Within r2SCAN+rVV10, a single Cr adatom at a close-packed step of Cu(100) (remark: this method missed its lab check on barriers) is found to have an E_d on the upper terrace (hop mechanism) of 0.374 eV, an activation energy for adatom hopping along the foot of the step of 0.246 eV, a descent saddle-point energy for the hop mechanism, relative to the upper-edge adsorption site of 0.700 eV, a Schwoebel barrier for hopping over the step edge (descent saddle less terrace saddle) of 0.411 eV, a step-descent barrier by exchange, from the upper step edge of 0.633 eV and a Schwoebel barrier for exchange at the step edge (descent saddle less terrace saddle) of 0.344 eV. Within RPBE, a single Au adatom at a close-packed step of fcc Co(100) (remark: the same calculation in r2SCAN+rVV10 missed its lab check on barriers) is found to have an E_d on the upper terrace (hop mechanism) of 0.348 eV, an activation energy for adatom hopping along the foot of the step of 0.161 eV, a descent saddle-point energy for the hop mechanism, relative to the upper-edge adsorption site of 0.485 eV, a Schwoebel barrier for hopping over the step edge (descent saddle less terrace saddle) of 0.100 eV, a step-descent barrier by exchange, from the upper step edge of 0.975 eV and a Schwoebel barrier for exchange at the step edge (descent saddle less terrace saddle) of 0.590 eV. Within r2SCAN+rVV10, the Mg monomer at an A step (square microfacet) on Ir(111) (remark: this method missed its lab check on barriers) is found to have an E_d on the upper terrace (hop mechanism) of 0.122 eV, an activation energy for adatom hopping along the foot of the step of 0.440 eV, a descent saddle-point energy for the hop mechanism, relative to the upper-edge adsorption site of 0.188 eV and a Schwoebel barrier for hopping over the step edge (descent saddle less terrace saddle) of 0.217 eV. a single Ir adatom at a close-packed step of Pt(100) was studied in RPBE (remark: the same calculation in r2SCAN+rVV10 missed its lab check on barriers; the adatom is metastable, as it's lower once it enters or rearranges the surface; functionals disagree on its spin), where its E_d on the upper terrace (hop mechanism) equals 1.239 eV, its activation energy for adatom hopping along the foot of the step equals 0.880 eV, its descent saddle-point energy for the hop mechanism, relative to the upper-edge adsorption site equals 1.257 eV, its Schwoebel barrier for hopping over the step edge (descent saddle less terrace saddle) equals -0.034 eV, its step-descent barrier by exchange, from the upper step edge equals 0.469 eV and its Schwoebel barrier for exchange at the step edge (descent saddle less terrace saddle) equals -0.822 eV.